First-principles data

PBE predicts that InAuBa (space group P-62m, hexagonal) has a heat of formation of -0.62 eV per atom. r2SCAN+rVV10 gives NbAs2 (space group C2/m, monoclinic) a heat of formation of -0.64 eV per atom. r2SCAN gives MgNa2F4 (space group Fd-3m, cubic) a heat of formation of -3.27 eV per atom. r2SCAN+rVV10 predicts that IrThC6 (space group P6/mmm, hexagonal) has a heat of formation of -0.18 eV per atom.